DFT results

[PET-MAD-S 1.6 (machine-learned potential)] MgGaAlSe2S2 (space group C2, No. 5): compression modulus = 41 GPa
[PBEsol] Rb2ZrSb2 (space group Ibam, No. 72): compression modulus = 17 GPa
[PET-OMAD-S (machine-learned potential)] In5AlAs2P4 (space group P1): compression modulus = 63 GPa
[rVV10] BiSb3Se4Te2 (space group Cm): compression modulus = 36 GPa
[SevenNet-0+D3(BJ) (machine-learned potential)] La2BiSbO8 (space group C2): compression modulus = 118 GPa
[PET-OMat-S+D3(BJ) (machine-learned potential)] BaCaSr2Zn2Bi4 (space group Cm): compression modulus = 31 GPa
[PBEsol] LaY2BiTe2 (space group C2/m): compression modulus = 63 GPa
[MACE-MPA-0 (machine-learned potential)] CoNi2Al2 (space group I4/mmm, No. 139): compression modulus = 165 GPa